DFT results

[r²SCAN+U] Fe2Cr3O8 (space group P63mc): largest atomic moment = 3.94 μB, magnetisation = 0.00 T, lead of parallel spins over the best other order = -100 meV per magnetic atom
[r²SCAN+rVV10] K6LaSb3 (space group C2/m): volume = 41 Å³/atom
[GGA-PBE] NiVB (space group Cmcm, No. 63): shear modulus = 150.7 GPa, Young's modulus = 374 GPa
[r²SCAN+rVV10] ordered SrSe0.5S0.5 (space group Fd-3m, No. 227): calculated band gap = 2.7 eV
[r²SCAN] Co3Zr3Ge3H2 (space group P-62m, No. 189): net magnetic moment = 0.0 μB/atom
[GGA-PBEsol] chromium aluminium carbide MAX phase (space group P6_3/mmc, No. 194): volume = 11 Å³/atom
[r²SCAN+U+rVV10] W2CsCl7 (space group I4/mmm, No. 139): calculated least direct gap = 1.85 eV
[r²SCAN] Li2Ni3Ge (space group R-3m): calculated band gap = 0.0 eV
[r²SCAN+D4] BTeOF7 (space group P-1, No. 2): volume = 14 Å³/atom
[HSE06] Cs2GeI4Br2 (space group I4/mmm, No. 139): calculated least direct gap = 0.29 eV
[HSE06] caesium fluoride (space group F-43m, No. 216): calculated band gap = 6.4 eV; vs observed: CsF (NaCl structure, Fm-3m): band gap = 9.8 eV
[PBEsol+U+V] FeBeF4 (space group Cmcm, No. 63): d share of the valence-band top by PBEsol+U+V = 92 %, mean U by linear response = 6.64 eV, mean V to the ligands by linear response = 1.32 eV
[GW (G0W0 from HSE06)] AgBaSF (space group P4/nmm, No. 129): calculated band gap = 3.1 eV
[r²SCAN] RhNiCo4 (space group P2_1/m, No. 11): net magnetic moment = 1.5 μB/atom
[r²SCAN+rVV10] AgNaO (space group I4/mmm, No. 139): bulk modulus = 53 GPa
[r²SCAN+D3] PBr3Cl14 (space group R3, No. 146): net magnetic moment = 0.0 μB/atom